Computed values

| Compound | Space group | Functional | Remark | ω$_{max}$(Γ) [cm^-1] |
|---|---|---|---|---|
| hexagonal RhSn | P6$_{3}$/mmc | PBEsol | without LO-TO splitting | 209 |
| orthorhombic Ti$_{3}$C | Cmmm | MACE-MPA-0 (machine-learned potential) | without LO-TO splitting | 510 |